* WZrS2Se2 (P3m1), using the WVS2Se2 cell parameters: r2SCAN+D3(BJ) density of states within about 0.2 eV of the Fermi level 0.229 states/eV per atom
* Ni5Cu (P4/mmm): DFT-PBEsol density of states within about 0.2 eV of the Fermi level 1.487 states/eV per atom, spin polarisation near the Fermi level -73.82 %, largest spin moment on one atom 0.663 μB
* Cs2MgPbS4 (I-42m): DFT-r2SCAN volume 31 Å³ per atom
* Li3Ru (P63/mmc): PBEsol+SOC density of states within about 0.2 eV of the Fermi level 0.895 states/eV per atom, largest spin moment on one atom 0.668 μB, largest orbital moment on one atom, in size 0.119 μB
* AuCd2InS4 (I-42m): SCAN theoretical band gap 0.4 eV
* MgGa4O7 (C2/c): DFT-r2SCAN theoretical band gap 3.4 eV
* RaSrSTe (R3m): WC mean electron effective mass 0.41 electron masses
* Hg2SnSiAs4 (I-4): PBEsol+D3(BJ) volume 26 Å³ per atom
* L12 FePt3: MEAM (force field) (remark: not the ground state; without LO-TO splitting) highest zone-center phonon frequency 214 cm⁻¹
* Cs3K2AgSb2 (R-3m), -1.5% biaxial strain in the (0001) plane: DFT-HSE06 lattice constant a 6.202 Å, lattice constant c 29.85 Å, density 4.149 g/cm³, mean distance to the nearest neighbour 3.344 Å, shortest distance from K to its first shell of neighbours 3.671 Å, longest distance from K to its first shell of neighbours 3.865 Å
* TlLaHgBr6 (P312), at 1 GPa: HSEsol volume 35 Å³ per atom
* BaCdOPo (P6_3mc), (10-10) in-plane biaxial strain of +1.5%: TASK theoretical smallest direct gap 1.970 eV
* SbAuNiSn (P3m1): DFT-r2SCAN resistivity from phonons at 300 K (in the basal plane) 10.86 μΩ cm, resistivity from phonons at 300 K (along c) 20.83 μΩ cm, electron-phonon coupling constant λ 0.368, electrons' mean free path at 300 K 9.948 nm
* ordered Si0.125Ge0.875 (I-42m): DFT-PBEsol volume 22 Å³ per atom
* ordered In0.25Al0.75P (R3m): DFT-r2SCAN (remark: without LO-TO splitting) highest zone-center phonon frequency 466 cm⁻¹
* AcAg2BS4 (I222), -2.4% uniaxial deformation along [100]: DFT-PBEsol lowest optical phonon at the zone centre (negative if imaginary) 35.63 cm⁻¹